DFT results

We ran a photovoltaic cell's simulation (drift-diffusion, with HSE06's gap and AMSET on r2SCAN's bands) on Ga8Sn3Te17 (P4) (light: sun, lifetime: 1, gap: HSE06, bands: semilocal) and found that its cell efficiency in sunlight is 14.8 %, its open-circuit voltage in sunlight is 0.63 V, its short-circuit current per watt in sunlight is 313 mA/W and its fill factor in sunlight is 74 %.